[r2SCAN-D4//ωB97X-D3(BJ)] the gas-phase dissociative ionization e⁻ + SiH3(CH2tBu) → SiH3⁺ + CH2tBu + 2 e⁻ (remark: not checked against measurements): 0 K thermochemical limit for the reaction = 11.62 eV
[r2SCAN-D4//ωB97X-D3(BJ)] gas-phase ion-pair formation e⁻ + CHCl=CHCl → CHCl⁺ + CHCl⁻ + e⁻, parent molecule: (Z)-1,2-dichloroethylene (remark: not checked against measurements): 0 K thermochemical limit for the reaction = 14.23 eV
[CCSD(T)//ωB97X-D3(BJ)] the gas-phase dissociative electron attachment e⁻ + SiH3O → SiH3⁻ + O, parent molecule: siloxy radical (remark: not checked against measurements): 0 K thermochemical limit for the reaction = 3.14 eV
[B2GP-PLYP-D3(BJ)//ωB97X-D3(BJ)] electron-induced cleavage of a free Bi(SH)₃ molecule into neutral Bi(SH)₂, the SH⁺ fragment ion and 2 outgoing electrons (remark: not checked against measurements): 0 K thermochemical limit for the reaction = 12.60 eV
[PBE0-D3(BJ)//ωB97X-D3(BJ)] the gas-phase dissociative ionization e⁻ + MoO2(OEt) → MoO(OEt) + O⁺ + 2 e⁻ (remark: not checked against measurements): 0 K thermochemical limit for the reaction = 19.97 eV
[r2SCAN-D4//ωB97X-D3(BJ)] gas-phase dissociative electron attachment e⁻ + PH2(NHtBu) → PH2⁻ + NHtBu (remark: not checked against measurements): 0 K thermochemical limit for the reaction = 1.64 eV
[B2GP-PLYP-D3(BJ)//ωB97X-D3(BJ)] gas-phase electron-impact dissociative ionization Ni(N₂) + e⁻ → Ni⁺ + N₂ + 2e⁻ (remark: not checked against measurements): 0 K thermochemical limit for the reaction = 9.12 eV
[PBE0-D3(BJ)//ωB97X-D3(BJ)] polar dissociation of an isolated PCl₂(SH) molecule to PCl(SH)⁺ and Cl⁻ by electron impact (remark: not checked against measurements): 0 K thermochemical limit for the reaction = 7.70 eV
[ωB97M-V//ωB97X-D3(BJ)] gas-phase dissociative electron attachment e⁻ + GaMe2Ph → GaMe2 + Ph⁻ (remark: not checked against measurements): 0 K thermochemical limit for the reaction = 2.62 eV
[PBE0-D3(BJ)//ωB97X-D3(BJ)] OH⁻ formation from gaseous W(OH)₄ by electron-induced ion-pair dissociation, leaving W(OH)₃⁺ (remark: not checked against measurements): 0 K thermochemical limit for the reaction = 9.10 eV
[r2SCAN-D4//ωB97X-D3(BJ)] gas-phase negative ion formation via e⁻ + SbOCl₂ → SbCl₂⁻ + O (remark: not checked against measurements; a ground state's spin is unsure): 0 K thermochemical limit for the reaction = 1.40 eV
[CCSD(T)//ωB97X-D3(BJ)] gas-phase ion-pair formation e⁻ + BMeBr → BMe⁺ + Br⁻ + e⁻ (remark: not checked against measurements): 0 K thermochemical limit for the reaction = 8.75 eV